Simulation summary

Q: What does r2SCAN+rVV10 give for lead pyrotantalate [Cmc2₁, no. 36]?
A: The enthalpy of formation is -2.54 eV per atom.

Task: estimate the r2SCAN+rVV10 result for Li3As4O12 [P-1].
Answer: enthalpy of formation -1.56 eV per atom

Task: estimate the rev-vdW-DF2 result for L-antimony(III) oxyfluoride [Pnma, no. 62].
Answer: enthalpy of formation -1.83 eV per atom

Q: What does HSE06 hybrid DFT give for Ga(NH₃)(NH₂)F₂ [Aem2, no. 39]?
A: The computed band gap is 5.62 eV.

Q: What does BEEF-vdW give for vanadium monosulfide [Pnma, no. 62]?
A: The mass per unit volume is 4.95 g/cc, the decomposition energy ΔEd (compound minus competing phases) is 69 meV/atom and the density of states at the Fermi level is 0.67 per eV per atom.
In experiments on VS (phase not stated), the density is 4.89 g/cm³.

Task: estimate the HSE06 hybrid DFT result for the manganese gallium oxide MnGaO₃ [P2₁, no. 4].
Answer: largest site-resolved magnetic moment 3.31 μB, μ0M 0.22 T and lowest energy among non-FM spin configurations, referenced to FM -8 meV per magnetic atom

Q: What does HSE06 hybrid DFT give for the lithium zinc scandium oxide LiZnScO₃ [Pnma, no. 62]?
A: The computed lowest direct bandgap is 4.97 eV.

Task: estimate the r2SCAN meta-GGA result for Na₄NiGe₄O₆ [F-43m, no. 216].
Answer: bulk elastic modulus 78 GPa

Task: estimate the r2SCAN+D4 result for Bi2Te3 [P-3c1].
Answer: net magnetization 0.00 μ_B/atom

Task: estimate the r2SCAN+rVV10 result for a (102)-oriented surface of hafnium tin selenide HfSnSe₃ [Pnma, no. 62].
Answer: surface energy 0.27 J/m2

Task: estimate the r2SCAN meta-GGA result for RbAg₂VSe₃S [C2, no. 5].
Answer: net magnetization 0.00 μ_B/atom

Q: What does r2SCAN meta-GGA give for AgSc₃S₄Cl₂ [P1, no. 1]?
A: The volume per atom is 23.0 Å³/atom.

Q: What does r2SCAN+rVV10 give for the (001) surface of BaHfN2 [P4/nmm]?
A: The ionization potential is 2.16 eV.

Q: What does r2SCAN+rVV10 give for the yttrium bismuth ruthenium selenide Y₉Bi₂RuSe₆ [R-3, no. 148]?
A: The modulus of rigidity is 39 GPa and the Young's modulus E is 99 GPa.

Task: estimate the r2SCAN meta-GGA result for the calcium silver oxide CaAg₂O₄ [I4₁/a, no. 88].
Answer: energy cost of O₂ loss 0.81 eV per molecule and first-step weight loss due to O₂ release 8.3 %

Q: What does r2SCAN meta-GGA give for ZnO [F-43m]?
A: The modulus of rigidity is 41 GPa and the Young's modulus E is 113 GPa.
Experimentally, ZnO (wurtzite, P63mc) has a shear modulus of 46 GPa (single crystal, average computed from measured stiffnesses) and a Young's modulus of 126 GPa (Voigt average from measured single-crystal stiffnesses).

Task: estimate the the study of doping limits (r2SCAN, against HSE06's band edges) result for the potassium aluminum selenide KAlSe₂ [I4/mcm, no. 140].
Answer: p-type pinning energy relative to the VBM -0.31 eV and EC − EF at the n-type doping limit 1.49 eV

Task: estimate the HSE06 hybrid DFT result for Cu₂ZnSnTeSe₃ [Cm, no. 8].
Answer: computed band gap 0.53 eV

Task: estimate the HSE06 hybrid DFT result for InSe [Pnnm].
Answer: computed band gap 1.26 eV
In experiments on InSe (phase not stated), the band gap is 1.23 eV (single crystal, 298 K, indirect).

Q: What does r2SCAN+rVV10 give for La2Sn [I4/mmm]?
A: The enthalpy of formation is -0.72 eV per atom.

Q: What does r2SCAN meta-GGA give for a (110)-oriented surface of scandium palladium antimonide ScPd₂Sb [Fm-3m, no. 225]?
A: The surface energy is 0.99 J/m2.

Q: What does r2SCAN meta-GGA give for intermetallic FePt₂ [I4/mmm, no. 139]?
A: The mass per unit volume is 17.18 g/cc, the decomposition energy ΔEd (compound minus competing phases) is 5 meV/atom, the E_coh per atom is 5.65 eV per atom and the density of states at the Fermi level is 0.57 per eV per atom.

Q: What does r2SCAN+rVV10 give for a (10-1)-oriented surface of In₃AsSe₃ [Pm, no. 6]?
A: The surface energy is 0.55 J/m2.

Task: estimate the r2SCAN meta-GGA result for TlNbB₂O₆ [Pna2₁, no. 33].
Answer: mass per unit volume 5.03 g/cc, decomposition energy ΔEd (compound minus competing phases) -4 meV/atom and E_coh per atom 6.27 eV per atom